Computed values

We ran optPBE-vdW on a neutral tellurium vacancy defect (Vac_Te) (site 1 of 2) in rhombohedral ordered Cd₀.₆₂₅Zn₀.₃₇₅S₀.₇₅Te₀.₂₅ in R3m (48-atom cell, from the pure elements) (remark: doubtful: it includes the strain energy of another functional's geometry) and found that its E_form is 0.05 eV.

We ran HSE06 hybrid DFT on a neutral Sn-on-Ge antisite in Sn3GeSi2 in Cm (36-atom cell, from the pure elements) (remark: doubtful: it includes the strain energy of another functional's geometry) and found that its E_form is 0.04 eV.

When a neutral Pb-on-Se antisite (next to 2 Cd and 4 Sn) in PbCdSn2Se4 in Pmmm (32-atom cell, from the pure elements) is calculated with r2SCAN+rVV10 (remark: doubtful), the E_form is 2.10 eV.

When a neutral niobium vacancy defect (Vac_Nb) (4-fold site) in orthorhombic Nb₅Si₂P in Fmmm (32-atom cell, from the pure elements) is calculated with GGA-PBEsol, the E_form is 1.98 eV.

We ran PET-OMat-S+D3(BJ) (machine-learned potential) on a neutral chlorine vacancy defect (Vac_Cl) in matlockite-type CaHCl (48-atom cell, from the pure elements) and found that its E_form is 4.55 eV.

When a neutral strontium vacancy defect (Vac_Sr) (4-fold site) in orthorhombic Sr₅Cu₃ in Fmmm (32-atom cell, Cu-rich) is calculated with vdW-DF (remark: doubtful: it includes the strain energy of another functional's geometry), the E_form is 0.56 eV.

When a neutral interstitial fluorine atom (Fᵢ) in monoclinic SnPt₃Se₈ in C2/m (24-atom cell, from the pure elements) is calculated with r2SCAN+SOC (remark: doubtful: it includes the strain energy of another functional's geometry), the E_form is -1.06 eV.

When a neutral fluorine vacancy defect (Vac_F) (site 1 of 2) in tetragonal Li₂CrF₆ in P4₂/mnm (36-atom cell, from the pure elements) is calculated with r2SCAN meta-GGA (remark: doubtful: it includes the strain energy of another functional's geometry), the E_form is 2.67 eV.

We ran BEEF-vdW on a neutral iridium vacancy defect (Vac_Ir) in tetragonal Ru₂IrSi₃ in P4/mmm (24-atom cell, from the pure elements) and found that its E_form is 0.60 eV.

When a neutral Ge-on-Ti antisite (14-fold site) in Ti6IrGe2 in P-62m (27-atom cell, from the pure elements) is calculated with r2SCAN+D3(BJ), the E_form is 0.51 eV.

When a neutral antimony-on-aluminum antisite (Sb_Al) (next to 4 Sb) in monoclinic Ga₂Al₄AsSb₅ in C2 (36-atom cell, from the pure elements) is calculated with mBEEF (remark: doubtful: it includes the strain energy of another functional's geometry), the E_form is 2.17 eV.

We ran MACE-MPA-0 (machine-learned potential) on a neutral Co vacancy in Fe3Co4Si in I4/mmm (32-atom cell, from the pure elements) and found that its E_form is 1.57 eV.

When a neutral Te-on-S antisite (site 3 of 3) in In2Ga2S3Te in P3m1 (32-atom cell, from the pure elements) is calculated with rVV10, the E_form is 0.62 eV.

We ran DFT-LDA on a neutral Sb vacancy in Co4SnSb12 in Im-3 (34-atom cell, from the pure elements) (remark: doubtful) and found that its E_form is -0.80 eV.

When a neutral magnesium vacancy defect (Vac_Mg) (site 2 of 2) in tetragonal Mg₃Pt₁₂Bi in P4/mmm (32-atom cell, from the pure elements) is calculated with HSE06 hybrid DFT (remark: doubtful: it includes the strain energy of another functional's geometry), the E_form is 3.78 eV.

We ran GGA-PBEsol on a neutral hafnium vacancy defect (Vac_Hf) (12-fold site) in rhombohedral Hf₄Co₇Ge₃Si₃ in R3m (34-atom cell, from the pure elements) and found that its E_form is 3.64 eV.

We ran r2SCAN meta-GGA on a neutral oxygen vacancy defect (Vac_O) (next to 2 Ru) in tetragonal Ba₂TiRuO₆ in P4/mmm (40-atom cell, from the pure elements) and found that its E_form is 3.88 eV.

We ran r2SCAN meta-GGA on a neutral Bi-on-Te antisite (site 1 of 2) in Y6Ge2BiTe3 in C2/m (36-atom cell, from the pure elements) and found that its E_form is 1.17 eV.

We ran GGA-PBEsol on a neutral gallium vacancy defect (Vac_Ga) in cubic ZrNi₄Ga in F-43m (24-atom cell, from the pure elements) and found that its E_form is 2.05 eV.

We ran r2SCAN meta-GGA on a neutral silver vacancy defect (Vac_Ag) (next to 3 S and 1 Se) in monoclinic ordered AgTe₀.₅SSe₀.₅ in Cc (48-atom cell, from the pure elements) and found that its E_form is 1.08 eV.

When a neutral tin vacancy defect (Vac_Sn) (site 3 of 3) in hexagonal LaTa₆Sn₆ in P6/mmm (26-atom cell, from the pure elements) is calculated with r2SCAN+SOC, the E_form is 3.59 eV.

When a neutral manganese-on-copper antisite (Mn_Cu) (4-fold site) in monoclinic MnCu₂O₅ in C2/m (32-atom cell, from the pure elements) is calculated with r2SCAN meta-GGA, the E_form is -4.68 eV.

When a neutral silver vacancy defect (Vac_Ag) (site 3 of 4) in triclinic Ag₇Al in P-1 (24-atom cell, Ag-rich) is calculated with GGA-PBEsol, the E_form is 0.93 eV.

We ran HSE06 hybrid DFT on a neutral oxygen vacancy defect (Vac_O) (site 1 of 4) in triclinic K₃BiO₄ in P-1 (32-atom cell, from the pure elements) and found that its E_form is 1.40 eV.

When a neutral interstitial fluorine atom (Fᵢ) in trigonal MgHgZnSe₃ in P3m1 (24-atom cell, from the pure elements) is calculated with r2SCAN+SOC, the E_form is -2.79 eV.

When a neutral Nb vacancy (site 4 of 4) in Nb4MoS10 in R3m (45-atom cell, from the pure elements) is calculated with PET-OMAD-S (machine-learned potential) (remark: doubtful: it includes the strain energy of another functional's geometry), the E_form is 5.43 eV.

We ran BEEF-vdW on a neutral bismuth-on-antimony antisite (Bi_Sb) in rhombohedral Sc₂SbBi in R-3m (28-atom cell, from the pure elements) (remark: doubtful: it includes the strain energy of another functional's geometry) and found that its E_form is 0.62 eV.

When a neutral As-on-Ga antisite (site 3 of 5) in Ga5AlP5As in P3m1 (48-atom cell, from the pure elements) is calculated with MACE-MPA-0 (machine-learned potential), the E_form is 1.76 eV.

We ran r2SCAN+rVV10 on a neutral vanadium-on-manganese antisite in triclinic Mn₂V₂O₇ in P-1 (66-atom cell, from the pure elements) (remark: doubtful: it includes the strain energy of another functional's geometry) and found that its E_form is -0.74 eV.

When a neutral Bi vacancy (next to 3 P and 3 S) in Bi3PS3 in P21/m (28-atom cell, from the pure elements) is calculated with PET-OMat-S (machine-learned potential), the E_form is 2.87 eV.

When a neutral interstitial hydrogen atom (Hᵢ) in hexagonal BaPtBi in P-6m2 (24-atom cell, from the pure elements) is calculated with HSE06 hybrid DFT (remark: doubtful: it includes the strain energy of another functional's geometry), the E_form is 0.10 eV.

When a neutral germanium vacancy defect (Vac_Ge) in monoclinic Sc₂RhGeSi in C2/m (30-atom cell, from the pure elements) is calculated with r2SCAN+SOC (remark: doubtful: it includes the strain energy of another functional's geometry), the E_form is 3.17 eV.